crystal & space group & functional & result \\
\hline
La3Pt4Zn4 & Immm & PBE & shear modulus of elasticity 24.3 GPa; elastic modulus 67 GPa \\
La2MnPdO6 & P21/c, No. 14 & r2SCAN+U & mean atomic volume 12.6 Å^3/atom \\
NaMn(CN)3 & R-3, No. 148 & r2SCAN & ρ 2.23 g cm⁻³; formation energy with respect to competing phases 193 meV per atom; cohesion energy 5.33 eV atom⁻¹ \\
LaTa7N2 & P4/mmm, No. 123 & r2SCAN & mean atomic volume 17.8 Å^3/atom \\